First-principles data

formula	system	functional	remark	result
In-Ga-Zn oxide (amorphous, 1:2:1 metal atomic ratio)	In atom (with a share of the trapped electrons; neighbours O at 2.16, 2.23, 2.32 and 2.35 Å; nearest metal Ga at 2.79 Å; 4.42 Å from the defect) at interstitial H (charge -1; as a hydroxyl; nearest metals Zn at 2.5 Å, Zn at 2.5 Å, Zn at 2.5 Å, Ga at 3.2 Å and Ga at 3.2 Å)	LAK ΔSCF on r²SCAN geometries	not checked against measurements; a learned potential made the glass; metals trap two of the electrons, and in HSE06 such forms are almost never as stable as charge +1; includes a lasting rearrangement of the glass; without the cell's charged background, about 0.2 eV higher per unit of positive charge	In 3d chemical shift in binding energy, referenced to the average of all In sites in the defect-free film -0.34 eV
Zr in place of Ti at the head-to-tail 90° domain wall on (101) in tetragonal PbTiO3	charge 0, defect at (0.5, 0.5, 0.5) of the non-polar parent's cell, one defect per 89 Å² of wall	PBEsol on r²SCAN+rVV10 geometries	not checked against measurements	Eb to the domain wall (positive if attractive) 0.114 eV; absolute domain-to-domain energy difference of the defect 0.002 eV
dehydrated amorphous SiO2 surface exposing strained silicon atoms and bearing 1.4 free OH groups per square nanometer	Si atom (bonded to H and 3 C) of intact adsorbed SiHMe3, θ = 0.69 nm⁻²	r²SCAN on r²SCAN+rVV10 geometries	one small patch, and a learned potential made the glass; the surface is metastable, as it has a lower form; at best metastable, as a reacted form is lower	Bader atomic charge q(Si) in the electronic ground state 2.75 e; net Bader charge of the core-ionized silicon atom, core-hole charge included 1.75 e; adsorbate's uptake of Bader electrons in response to core ionisation (overstates the charge transfer) 0.13
CHC overlayer on Pt(111)	surface cell area 1.29 nm²	optB88-vdW//rev-vdW-DF2	the surface itself rearranges; at best metastable in rev-vdW-DF2; may be far too high, as forms that rebuild the surface were set aside	mean energy of formation per adsorbate from CH4(g) and H2(g) at 7.0 per nm² 3.44 eV; mean energy of formation per adsorbate from CH4(g) and H2(g) at 7.8 per nm² 3.74 eV
Co adatom on Rh(111)	-	PBEsol	the same calculation in r2SCAN+rVV10 missed its lab check on metal adatoms	energy of adsorption from the free atom (negative for stable adsorption) -4.402 eV
atomic O adsorbed on 4H-SiC(0001), with one H on each top Si atom	coverage 1.02 per nm², reacted: OH (with H from the surface, on Si)	ωB97M-V//r²SCAN+rVV10	not checked against measurements; other products may be lower	E_ads for reactive adsorption from the gas phase (negative if exothermic) -6.28 eV
pseudomorphic Ta overlayer on clean cubic TaN(100)	-	RPBE	the same calculation in r2SCAN+rVV10 missed its lab check on wetting; includes a change of the substrate itself; a soft, vacancy-free slab, unlike the real crystal; the slab's layers can slide, which moves energies by 0.2 eV	energy per atom to add ML 3, referenced to strain-free bulk metal 0.01 eV
Ru(cyclo[CCHCHCHCHCH])(chd) adsorbed on Ru(0001) precovered with 7.5 CO per nm²	1.59 nm² cell, chd: 1,3-cyclohexadiene	rev-vdW-DF2	-	Bader net charge Q_ads 0.22 e; change in surface work function after adsorption -0.80 eV; ω_max of the adsorbate (harmonic) 3145 cm-1